F$_{6}$K$_{3}$V [C2/m, monoclinic] was studied in r2SCAN+U (remark: elastically unstable), where its elastic constant C$_{46}$ equals -3.1 GPa.
InN$_{2}$SnZr$_{4}$ [P-6m2, hexagonal] was studied in DFT (r2SCAN), where its ω$_{p}$ equals 4.21 eV, its √⟨v_F²⟩ equals 5.24 ×10⁵ m/s, its λ × ρ$_{0}$ equals 15.9 ×10⁻¹⁶ Ω m², its minimum plasma frequency equals 2.65 eV, its largest principal value of ω$_{p}$ equals 4.80 eV and its best-axis ρλ equals 12.9 ×10⁻¹⁶ Ω m².
Within DFT (r2SCAN), IrNi$_{2}$Ta [Amm2, orthorhombic] is found to have a NN Ni–Ir separation of 2.57 angstrom, a minimum Ni–Ni interatomic distance of 2.58 angstrom, a NN Ta–Ni separation of 2.59 angstrom and a NN Ta–Ir separation of 2.62 angstrom.
B2 InTm was studied in DFT (r2SCAN), where its ω$_{p}$ equals 4.66 eV, its √⟨v_F²⟩ equals 6.52 ×10⁵ m/s and its λ × ρ$_{0}$ equals 16.3 ×10⁻¹⁶ Ω m².
BaLi$_{2}$Si$_{2}$Zn$_{2}$ [R-3m, rhombohedral] was studied in DFT (r2SCAN), where its Im ε$_{inter}$ at ħω = 3 eV equals 15 and its Im ε$_{inter}$ at ħω = 5 eV equals 7.9.
Ti6Ir2N [C2/m] was studied in DFT (r2SCAN), where its NN Ti–N separation equals 2.05 angstrom and its NN Ti–Ir separation equals 2.48 angstrom.
Within DFT (r2SCAN), In$_{9}$Sc$_{11}$Zn$_{4}$ [Cmmm, orthorhombic] is found to have an average volume of scandium atoms by Bader partitioning of 13.2 Å3, an average volume of zinc atoms by Bader partitioning of 22.3 Å3 and an average volume of indium atoms by Bader partitioning of 29.9 Å3.
Within DFT (r2SCAN), the Mössbauer signal from 99Ru nuclei in Ru$_{3}$Sc$_{2}$W [Cmmm, orthorhombic] is found to have a site-averaged isomer shift δ$_{IS}$ (rel. to Ru metal) of -0.06 mm/s.
C$_{10}$H$_{18}$O$_{7}$ [P2$_{1}$, monoclinic] was studied in r2SCAN+rVV10 shifted to the HSE06 gap, where its refractive index in the long-wavelength limit equals 1.56, its ion-clamped dielectric constant equals 2.42, its refractive index n (λ = 589 nm) equals 1.57, its double refraction at long wavelengths equals 0.029, its Δn at 589 nm equals 0.031 and its Abbe number V$_{d}$ equals 75.
Within DFT (r2SCAN), BaMg2RhIn [P4/mmm] is found to have a Ba-5d N(E$_{F}$) per eV per Ba atom of 1.09, a Rh-4d N(E$_{F}$) per eV per Rh atom of 0.44, an In-5s N(E$_{F}$) per eV per In atom of 0.012 and an In-5p N(E$_{F}$) per eV per In atom of 0.53.
Within DFT (r2SCAN), Nb6MnGa2 [P-62m] is found to have a CIELAB lightness L* of 79, a CIELAB a* (+ red, − green) of 2, a colour coordinate b* of 0.00 and a CIELAB chroma C* of 2.
Ag$_{3}$Ge$_{4}$Sr$_{2}$Zn [P-4m2, tetragonal] was studied in DFT (r2SCAN), where its spectral reflectance R(λ) at 450 nm equals 44 %, its spectral reflectance R(λ) at 550 nm equals 36 %, its spectral reflectance R(λ) at 633 nm equals 49 % and its spectral reflectance R(λ) at 650 nm equals 52 %.
CaMgSn [P-62m, hexagonal] was studied in DFT (r2SCAN), where its ratio of absorption cross-section to particle volume for a small sphere suspended in water at wavelengths of 400 to 700 nm equals 11 μm²/μm³ and its ratio of absorption cross-section to particle volume for a small sphere suspended in water at wavelengths of 700 to 1350 nm equals 0.75 μm²/μm³.
Within DFT (r2SCAN), AcZnTaO5 [C2/c] is found to have a convex hull distance ΔE$_{hull}$ of 33 meV/atom, a crystal binding energy relative to isolated atoms of 6.42 eV atom⁻¹, a ρ$_{calc}$ of 8.19 g/cm³ and a formation energy with SOC of -3.021 eV atom⁻¹.
Within DFT (r2SCAN), Hf$_{2}$RhTa [P4/mmm, tetragonal] is found to have a hafnium 5d occupation number per atom of 3.0, an occupied Hf 5d band center relative to the Fermi level of -2.21 eV, a tantalum 5d occupation number per atom of 4.0, an occupied Ta 5d band center relative to the Fermi level of -1.62 eV, a rhodium 4d occupation number per atom of 8.3 and an occupied Rh 4d band center relative to the Fermi level of -3.13 eV.
AtCl$_{8}$Cs$_{5}$S$_{4}$U$_{2}$ [Immm, orthorhombic] was studied in r2SCAN+rVV10, where its total magnetic moment per atom equals 0.00 μB per atom.
Within DFT (r2SCAN), K3Np2TiS6 [C2/m] is found to have a convex hull distance ΔE$_{hull}$ of 39 meV/atom, a crystal binding energy relative to isolated atoms of 4.63 eV atom⁻¹, a ρ$_{calc}$ of 4.51 g/cm³ and a formation energy with SOC of -1.796 eV atom⁻¹.
BiCaO$_{6}$SrY [P-1, triclinic] was studied in hybrid DFT (HSE06), where its calculated energy band gap equals 3.82 eV.
LaNi$_{8}$Sc$_{3}$ [P3m1, trigonal] was studied in DFT (r2SCAN), where its unscreened intraband plasma energy equals 2.38 eV, its minimum unscreened plasma energy over polarizations equals 2.05 eV, its first (lowest) plasmon energy equals 10.95 eV, its quasi-static Q$_{LSPR}$ (−ε$_{1}$/ε$_{2}$) at 633 nm equals 0.16, its total solar absorptance of an opaque surface equals 37 % and its visible light transmittance of a 10 nm film equals 18 %.
AlSb$_{2}$Ti$_{8}$ [C2/m, monoclinic] was studied in DFT (r2SCAN), where its calculated energy band gap equals 0.00 eV.
CaF$_{6}$Tc [R-3, rhombohedral] was studied in hybrid DFT (HSE06), where its calculated energy band gap equals 4.54 eV.
C$_{3}$Ce$_{2}$Fe$_{17}$ [R-3m, rhombohedral] was studied in DFT (r2SCAN), where its cerium 5d occupation number per atom equals 2.7, its occupied Ce 5d band center relative to the Fermi level equals -2.83 eV, its cerium 4f occupation number per atom equals 1.0, its occupied Ce 4f band center relative to the Fermi level equals -0.75 eV, its iron 3d occupation number per atom equals 6.7 and its occupied Fe 3d band center relative to the Fermi level equals -2.63 eV.
Within r2SCAN+rVV10, Ca$_{5}$Cl$_{12}$Mg [C2/m, monoclinic] is found to have an electron effective mass of 1.40 m_e.
Within DFT (r2SCAN), CeB6 [Pm-3m] is found to have a minimum B–B interatomic distance of 1.65 angstrom and a NN Ce–B separation of 3.03 angstrom.